| Formula | Space group | Case | Method | Remark | Surface energy [J/m2] |
|---|---|---|---|---|---|
| Ru2AlP(100) slab | Cmcm, orthorhombic | 7.7 Å film | DFT-PBEsol | - | 2.29 |
| FePt2 | I41/amd | (001) surface, 11.5 Å film | DFT (LDA) | doubtful: it includes the strain energy of another functional's geometry | 3.10 |
| AgCuHgSiS4(100) slab | I-4, tetragonal | 11.0 Å film | DFT (r2SCAN) | - | 0.65 |
| baddeleyite-type HfO2(110) slab | - | 3.6 Å film | hybrid DFT (HSE06) | - | 1.19 |
| CsCaMnCl6(100) slab | C2, monoclinic | 13.8 Å film | hybrid DFT (HSE06) | - | 0.13 |
| Ti4AuC2Sb | P-6m2 | (11-20) surface, 7.8 Å film | DFT (r2SCAN) | - | 1.79 |
| HfVO4(001) slab | P21/c, monoclinic | 9.7 Å film | DFT (r2SCAN) | - | 1.10 |
| Y3Ag8 | C2/m | (100) surface, 9.1 Å film | MACE-MPA-0 (machine-learned potential) | - | 0.93 |
| Y2Au2Bi(100) slab | P4/mbm, tetragonal | 3.9 Å film | DFT (r2SCAN) | - | 0.89 |
| Y2Sc2Ge2N | I4/mmm | (100) surface, 6.4 Å film | DFT (r2SCAN) | - | 1.55 |
| La3FeAl3Si2(10-10) slab | P-62m, hexagonal | 12.2 Å film | HISS | doubtful: it includes the strain energy of another functional's geometry | 1.13 |
| Ba8AuIn2(001) slab | C2/m, monoclinic | 22.7 Å film | DFT (r2SCAN) | - | 0.46 |
| Rb2PdH4(100) slab | P42/mnm, tetragonal | 14.5 Å film | AM05 | doubtful: it includes the strain energy of another functional's geometry | 0.18 |
| PdNiGe(10-10) slab | P-62m, hexagonal | 10.8 Å film | r2SCAN+rVV10 | doubtful: it includes the strain energy of another functional's geometry | 1.92 |
| PtAgCu5Al | R3m | (11-20) surface, 8.3 Å film | EAM (force field) | - | 1.47 |
| RuNi4(010) slab | Immm, orthorhombic | 3.5 Å film | BEEF-vdW | doubtful: it includes the strain energy of another functional's geometry | 2.27 |
| Ti5Ge(100) slab | Cmmm, orthorhombic | 7.8 Å film | DFT-PBEsol | - | 1.86 |
| Rb2CaBr4(100) slab | C2/m, monoclinic | 12.2 Å film | PET-MAD-S 1.6 (machine-learned potential) | - | 0.17 |
| MgAg8In2(100) slab | C2/m, monoclinic | 13.9 Å film | DFT-PBEsol | - | 0.95 |
| ScZrS(100) slab | P4/nmm, tetragonal | 9.0 Å film | r2SCAN+SOC | doubtful: it includes the strain energy of another functional's geometry | 1.45 |
| HfZr2TiN2(010) slab | Amm2, orthorhombic | 7.6 Å film | DFT (r2SCAN) | doubtful: it includes the strain energy of another functional's geometry | 2.37 |
| Y3Pt2Si3 | Cmcm | (010) surface, 10.3 Å film | DFT (r2SCAN) | - | 1.09 |
| YCuZn(10-10) slab | P-62m, hexagonal | 18.3 Å film | r2SCAN+SOC | doubtful: it includes the strain energy of another functional's geometry | 1.59 |
| Ru3Co(0001) slab | P63/mmc, hexagonal | 6.2 Å film | DFT (r2SCAN) | - | 2.69 |
| Sr2Ca2Bi2S(100) slab | I4/mmm, tetragonal | 10.3 Å film | hybrid DFT (HSE06) | doubtful: it includes the strain energy of another functional's geometry | 0.51 |
| MnPt2Cu6(100) slab | C2/m, monoclinic | 10.5 Å film | hybrid DFT (HSE06) | not the ground state; doubtful: it includes the strain energy of another functional's geometry | 1.52 |
| ZrPtGa2 | Pnma | (001) surface, 14.8 Å film | r2SCAN+SOC | doubtful: it includes the strain energy of another functional's geometry | 1.91 |
| Ba3Pd2Ga2(010) slab | Immm, orthorhombic | 9.8 Å film | PET-OMAD-S (machine-learned potential) | - | 0.48 |
| Sr4SbBr5(010) slab | C2/m, monoclinic | 9.2 Å film | hybrid DFT (HSE06) | - | 0.37 |
| Ni4InSn6(100) slab | I-42m, tetragonal | 10.1 Å film | BEEF-vdW | doubtful: it includes the strain energy of another functional's geometry | 0.69 |
| BaAg4Zn4(101) slab | I4/m, tetragonal | 8.1 Å film | SG4 | doubtful: it includes the strain energy of another functional's geometry | 0.90 |
| Pb5SSe4(110) slab | I4/m, tetragonal | 13.6 Å film | hybrid DFT (HSE06) | doubtful: it includes the strain energy of another functional's geometry | 0.24 |